Calculated properties

## AlGa<sub>3</sub>N<sub>4</sub> [Pm]
PBEsol results
electron effective mass: 0.21 m_0

## ZrSiO<sub>4</sub> [P-6m2]
PBEsol results
electron effective mass: 0.67 m_0

## niningerite (MgS), +2% biaxial strain in (001), no Poisson relaxation
LDA results
electron effective mass: 0.34 m_0

## H<sub>2</sub>Cd<sub>2</sub>SiO<sub>5</sub> [Imm2]
revTPSS results
electron effective mass: 0.40 m_0

## Al2TaNbO8 [Cm], +2% biaxial strain in the (010) plane
PBE results
remark: doubtful
electron effective mass: 1.76 m_0

## MgSnO2 [P4mm], at 6 GPa
PBEsol+D3 results
electron effective mass: 0.54 m_0

## BiSnSbTe<sub>4</sub>, nanosheet, +1% in-plane uniaxial strain perpendicular to the shortest lattice vector
LAK results
electron effective mass: 0.13 m_0

## ZnMgSSe [P3m1], under 3 GPa pressure
PBEsol results
electron effective mass: 0.18 m_0